monolayer of WSe2, one impact of a neutral 5 eV H atom, incident along the normal, aimed at a point 0.1 Å from the highest W atom, on a line that passes 1.84 Å from Se at the top and 1.87 Å from Se at the top, slab at 0 K, depths below the host's highest atom, negative above it by r²SCAN molecular dynamics (remark: one trajectory, not a mean) -> projectile nearest-neighbour distance after 12.1 fs 1.23 angstrom, projectile nearest-neighbour distance after 14.5 fs 1.77 angstrom, projectile nearest-neighbour distance after 16.7 fs 1.90 angstrom, projectile nearest-neighbour distance after 18.8 fs 2.21 angstrom, projectile nearest-neighbour distance after 20.9 fs 2.63 angstrom, projectile nearest-neighbour distance after 23 fs 3.12 angstrom
gaseous GeCl2(NH2)2, name: diaminodichlorogermane by binary-encounter-Bethe (BEB) theory on G0W0 levels//ωB97X-D3(BJ) (remark: not checked against measurements) -> incident electron energy at maximum ionization cross section 71 eV
pristine Cu(100), N atom (bonded to 2 C and Si, and to Cu of the surface; one of 2 alike) of intact adsorbed SiMe2(NMe2)2, adsorbed at an areal density of 0.99/nm² by PBEsol ΔSCF on r²SCAN+rVV10 geometries (remark: not checked against measurements; the hole is probably overscreened in this small cell) -> vacuum-referenced N 1s binding-energy shift (work function of the adsorbate-free surface added) vs. gas-phase SiMe2(NMe2)2 (N bonded to 2 C and Si) 0.56 eV
elementary step CH3CH(CH3)NH2* → CH3CH(CH3)NH* + H* on the Al/Cu-terminated η2-CuAl(001) surface, with cell axes ordered b < c < a by rev-vdW-DF2 (remark: not checked against measurements) -> reaction energy with each species adsorbed separately -0.24 eV
tantalum diboride (P6/mmm), migration of the F interstitial, at the top of the highest barrier on the 3D diffusion pathway, 2 B neighboring F by r²SCAN (remark: the real crystal is probably full of vacancies, unlike this ideal one; rough, from a coarse k-mesh) -> relaxation volume 16.4 Å3
clean, 2×1-reconstructed (001) face of silicon, band of the bend of GeH bonded to three Si (2 modes per cell) at the reacting site after the step AsH3(g) → AsH2* + H* (at neighbouring atoms of two dimers in one row (bare Si and bare Ge)), A_cell = 2.4 nm² by PBEsol (remark: not checked against measurements; the product may have lower forms) -> absolute IR intensity A per cell (E-field perpendicular to the surface) 0.0 km/mol
amorphous form of ZrF4, top Zr atom (originally bonded to 6 F) carrying 2 NMe2 (the surface has 2 F fewer), A = 1.39 nm² per surface cell by r²SCAN+rVV10 (remark: a state may be metastable; one site of one small amorphous model) -> q_Bader(Zr) 2.66 e, Q_Bader(ligands, total) -0.89 e, outward relaxation of the Zr atom -0.08 angstrom, shortest bond length between the Zr atom and the surface 2.08 angstrom, N_b(Zr–surface), remaining 5
vitreous ZnSnO3, reaction Sn-O + NH3 → Sn-NH2 + H-O of one molecule with one Sn-O bond, via the lowest-energy TS located among the bonds studied by r²SCAN on r²SCAN+rVV10 geometries (remark: barely checked against measurements; a learned potential made the glass; probably about 0.2 eV too low, to judge by coupled cluster on molecules; the search is unsure in glasses with a metal; the attacked bond doesn't fully break; a higher saddle may lie on the way) -> E_a (from the molecule's lowest state next to the bond) 0.54 eV
zinc-blende gallium monoarsenide, Ga-site Sb, ground-state structure at each charge state q by HSE06 -> principal value of the isotropic elastic dipole tensor, P, for q = 0 (positive = expansive) 9.5 eV
F-covered GaN(0001) having three F atoms for each four uppermost Ga, at an adsorbed HF coverage of 3.8 nm⁻², removal of one surface atom as NH3(g), A = 1.05 nm² per surface cell by HSE06//r²SCAN+rVV10 (remark: not checked against measurements; a rebuilt layer, which a real surface needn't reach; an upper bound; the polar slab has an unscreened field) -> minimum removal energy over the sites sampled, any ligands coming from the surface 1.99 eV
wurtzite aluminium nitride, pair made of N-site S and Al-site Zr, charge +1, spin 1/2, about Cs symmetry, nucleus: Zr with 4 N at 2.04 to 2.42 Å and 1 S at 2.44 Å, part of the defect and with the most spin by PBEsol on HSE06 geometries (remark: hardly checked against measurements for such a metal; the orbital term is left out, and may be large; the isotropic part lacks core polarization) -> axial hyperfine parameter b of ⁹¹Zr (defined by A∥ = a + 2b) 16.4 MHz
platinum dialuminide (Fm-3m), vacancy-mediated migration of Ta, occupying the Al lattice site, associated with a missing Al atom by r²SCAN (remark: not checked against measurements; activation energies built on it missed their lab check) -> E_m (3D) 1.47 eV, maximum saddle-point energy of the dopant-moving jumps, with the lowest dopant–vacancy pair as zero 1.47 eV
reconstructed bare monoclinic HfO2(001) with O then replaced by S at 0.9 per nm², recoil ejection of Hf from the surface, kick along the outward normal to the Hf atom, which has 5 Hf-O and 1 Hf-S bonds to the surface and lies 0.88 Å below the highest atom, 1.06 nm² cell at 0 K, one trajectory after a recoil of 15.38 eV, the departing fragment being the kicked atoms with any ligands that hung on them, less any that have broken away by r²SCAN molecular dynamics (remark: may be off, as the trajectory didn't conserve energy well) -> sphere-projected magnetic moment of the leaving fragment at 14.25 fs 0.00 μ_B, sphere-projected magnetic moment of the leaving fragment at 26.31 fs 0.00 μ_B, sphere-projected magnetic moment of the leaving fragment at 42.06 fs 0.00 μ_B, sphere-projected magnetic moment of the leaving fragment at 59.28 fs 0.00 μ_B, sphere-projected magnetic moment of the leaving fragment at 74.28 fs 0.00 μ_B, sphere-projected magnetic moment of the leaving fragment at 100.18 fs 0.00 μ_B
ZnInGaO4 (R3m), vacancy on O's site, ordered model, (1 Zn + 3 In)-coordinated O site, neutral by r²SCAN + T-matrix (remark: not checked against measurements; the real, disordered material conducts heat much less well; a lower structure may have been missed; this charge state may not be the stable one) -> f_res,min from the phonon scattering phase shifts, sharp or broad resonance 1.7 THz
the reaction Mo(PF3)6* → Mo(PF3)5* + PF3* on Si-terminated tetragonal MoSi2(112) precovered with 2.4 H per nm², 1.65 nm² cell by r²SCAN+rVV10//rev-vdW-DF2 (remark: the same calculation in rev-vdW-DF2 missed its lab check on clean surfaces' barriers) -> activation energy from the adsorbed reactant 1.40 eV, transition-state energy referenced to the vapour-phase reactant 0.72 eV, E_TS(covered) − E_TS(clean), both relative to the gas phase -0.11 eV
aqueous cleavage of the Si-O bond of Si-OH at a corner of the cube Si8O12, whose other corners bear H (a cluster model of SiO2) by water, associative mechanism in pure water, 3 extra explicit H2O, alternative to the lowest-energy path found by r²SCAN-D4/SMD//B3LYP-D4 (remark: this method missed its lab check) -> maximum Gibbs energy rise from the reactants or any minimum to a later transition state at 25 °C 82.6 kJ mol⁻¹
added Ge atom in a-Ti47N33O20, largest-void insertion with ionic relaxation, mean of the per-site values by PBEsol on r²SCAN geometries (remark: the same calculation in r2SCAN missed its lab check; a learned potential made the glass; other atoms move most in some hops; single hops understate the barrier to diffusion) -> activation energy of the lowest-barrier elementary jump 1.34 eV, E_sol at the TS of the minimum-barrier hop (vs. bulk Ge) 2.53 eV
elemental rhodium (Fm-3m), (111) cleavage with Ti replacing Rh atoms at the fracture plane, 1 Ti per 4 primitive in-plane unit cells (planar density 4.0 × 10¹⁴ cm⁻²), electrically neutral cell, fracture plane between layers initially 2.19 Å apart by r²SCAN+rVV10 on r²SCAN geometries (remark: the same calculation in r2SCAN missed its lab check; r2SCAN probably overstates the clean faces' magnetism) -> change in relaxed ideal work of fracture per Ti atom (energy at the new surface minus that in the bulk, negative if embrittling) 0.29 eV, relative change in relaxed W_sep vs. the pure crystal 3.5 %
ordered Hf0.5Zr0.5O2 (Cmmm), Zr-site Re by HSE06 -> shortest Re–O separation, defect charge +3 1.86 angstrom, Re off-site displacement, q = +3 0.00 angstrom, shortest Re–O separation, defect charge +2 1.87 angstrom, Re off-site displacement, q = +2 0.00 angstrom, shortest Re–O separation, defect charge +1 1.94 angstrom, Re off-site displacement, q = +1 0.00 angstrom
amorphous InGaZnO_x (In/Ga/Zn molar ratio 3/2/1), Ga atom (bonded to 4 O; 3.65 Å from the defect) at interstitial H (charge -1; as a hydroxyl; nearest metals Ga at 2.5 Å, In at 2.7 Å, In at 2.9 Å, In at 2.9 Å and In at 3.0 Å) by LAK on r²SCAN geometries (remark: such values missed their lab check; a learned potential made the glass; it may ionize in a larger cell; metals trap two of the electrons, and in HSE06 such forms are almost never as stable as charge +1; includes a lasting rearrangement of the glass) -> nuclear quadrupole coupling constant C_Q of ⁷¹Ga -13.7 MHz
Ga-Zn-O in the amorphous phase (Ga:Zn at. ratio 5:1), O atom (neighbours Ga at 1.83 Å (which has 4 O), Ga at 1.94 Å (5 O), Ga at 1.96 Å (4 O); 2.61 Å from the defect) at an O vacancy holding two H (charge 0; as two H on metals; the missing O was bonded to 3 Ga; nearest metals Ga at 1.8 Å, Ga at 2.1 Å, Ga at 2.2 Å, Ga at 3.1 Å and Zn at 3.4 Å) by LAK on r²SCAN geometries (remark: such values missed their lab check; a learned potential made the glass) -> ¹⁷O NMR quadrupolar coupling parameter C_Q 5.26 MHz, asymmetry η_Q of the quadrupole coupling tensor 0.50
reaction Ti(N(CH3)2)2Cl2* → Ti(N(CH3)2)Cl2* + N(CH3)2* on Al-terminated γ-TiAl(110) precovered with 3.7 N(CH3)2 per nm², lateral cell area: 1.37 nm² by harmonic transition-state theory on RPBE//rev-vdW-DF2 (remark: the layer rearranges into a higher form than its reference, and a lower one may exist; may be too fast, as any rise to the separated fragments isn't counted) -> log10(reaction probability per collision from the gas) at 300 °C, site blocking by the layer ignored -61.1
bare (001)-oriented monoclinic WO3 surface, ordered monolayer of the thiol C11H25NS (R-SH → RS* + H*, R = 11-aminoundecyl, H* on a surface anion), 3.69 molecules/nm², 2 per cell by rev-vdW-DF2 (remark: protons moved, so the layer isn't quite the equation's product) -> total number of gauche linkages in the tails 0 per cell, mean number of adsorbate–substrate bonds 1 per molecule, mean S_ads–W_surf bond length 2.88 angstrom
elementary step (CH3)3CNH2* → CH3C(CH2)(CH3)NH2* + H* on Ru(0001) precovered with 1.9 cyclopentadienyl groups per nm², lateral cell area: 1.59 nm² by harmonic transition-state theory on rev-vdW-DF2 (remark: this method missed its lab check on clean surfaces' barriers; any barrier to entering the layer is left out; may be too fast, as any rise to the separated fragments isn't counted) -> log10(reaction probability per collision from the gas) at 300 °C, site blocking by the layer ignored -0.8
NiAl (Pm-3m), kink in the step along [1-11] on the (110) surface, unreconstructed, from the vicinal (10 7 -2) surface with kinks 11.6 Å apart and terraces 8.5 Å wide, the sort of kink that has 0.5 more Al atoms than the crystal and its terraces would have, for the Al atom with 8 neighbours within 2.98 Å by PBEsol -> outward displacement from the bulk position normal to the vicinal surface -0.07 angstrom, average bond length change relative to bulk -0.9 %
Ruddlesden-Popper Sr5Ti4O13 with 2 K for Sr and 2 Ta for Ti in 2 formula units, lowest arrangement found, stress-free, space group C2, the ideal Ruddlesden-Popper cell's axes a ≤ b by PBEsol (remark: not checked against measurements; includes local shifts around the defects) -> mean Ti polar displacement along the a axis 0.000 angstrom, average Ti polar off-centering along b 0.000 angstrom, average Ti polar off-centering along c 0.007 angstrom
in-plane F_S + V_S pair in a suspended 2H-WS2 monolayer by HSE06 (remark: such sites, shapes and spins missed their lab check) -> total spin magnetization for charge state -1 0.0 μ_B, distance from F to the nearest W atom, charge state q = -1 2.15 angstrom, F Bader charge, charge state -1 -0.76 e
perovskite NaTaO3, (111) film at +2% biaxial strain, space group P21/c, pseudocubic axes a ≤ b ≤ c by PBEsol on r²SCAN+rVV10 geometries (remark: not checked against measurements) -> a-axis Born effective charge averaged over the O atoms -3.16 e, ⟨Z*_bb⟩ of O -3.16 e, average Born effective charge of O along the c axis -3.17 e
Al3 Ni2 (P-3m1), V_Al–F complex, lowest-energy Al site, F coordinated by 2 Al, one Ni atom moved from its own sublattice to the Al sublattice by RPBE on rescaled r²SCAN geometries (remark: not checked against measurements; includes the vacancy's move to another kind of site) -> E_b of interstitial F to the vacancy (no ZPE, E_b > 0 for attraction) 0.65 eV, F–vacancy binding energy (relative to interstitial F, positive for attraction, with r2SCAN ZPE correction) 0.65 eV
amorphous In-Ga oxide (In:Ga = 2:1), Ga atom (bonded to 4 O at 1.83 to 1.90 Å), defect-free, quenched sample 3 by r²SCAN (remark: such values missed their lab check; a learned potential made the glass) -> nuclear quadrupole coupling constant C_Q of ⁷¹Ga -18.1 MHz, asymmetry η_Q of the quadrupole coupling tensor 0.64
2×2 In adatom structure of clean InN(000-1), reaction N2H4(g) → N2H3* + H* (dissociative adsorption; N2H3 goes to the In adatom and H to the N rest atom) at an adatom and the nearest rest atom (bare In and bare N), lateral cell area of 1.30 nm² by r²SCAN+rVV10 -> ZPE shift of the forward reaction barrier, from the adsorbed state -0.15 eV, zero-point energy correction to the transition-state energy relative to the separated reactants -0.07 eV, ZPE contribution to the adsorption energy of the precursor state before reaction 0.07 eV, change in zero-point energy from the separated reactants to the product 0.02 eV
cobalt metal (Fm-3m), complex of off-centre F_Co with one O interstitial, 108-site supercell, F–O distance 2.43 Å, no shared host neighbors, F coordinated by 4 Co and O by 5 Co by PBEsol on rescaled r²SCAN geometries (remark: not checked against measurements; may include binding to the vacancy beside F; the interaction reaches far, so further shells and periodic images may matter) -> binding energy (positive for attraction) 1.159 eV